Computed values

When a Zn atom (bonded to 4 O; to 5 O without the defect; 2.54 Å from the defect) at interstitial H (charge +1; as a hydroxyl; nearest metals Zn at 2.3 Å, Ga at 2.4 Å, Zn at 2.5 Å, Ga at 2.6 Å and Zn at 3.1 Å) in amorphous 1:1:4 indium-gallium-zinc oxide is calculated with LAK on r²SCAN geometries (remark: such values missed their lab check; a learned potential made the glass; includes a lasting rearrangement of the glass), the ⁶⁷Zn quadrupole coupling constant (C_Q) is 19.4 MHz.